- clean W(110), ordered monolayer of the thiol C7H8S (R-SH → RS* + ½ H2, R = benzyl), Γ = 3.54 molecules nm⁻², 1/cell: BEEF-vdW on rev-vdW-DF2 geometries (remark: not checked against measurements) reaction energy per molecule (from the uncoated surface and the gas, negative if favourable) -2.41 eV, work function of the uncoated surface 5.06 eV
- gaseous RuCl2⁺, quartet, cation of: ruthenium dichloride: r2SCAN-D4//ωB97X-D3(BJ) electronic energy of the sextet relative to the quartet 0.01 eV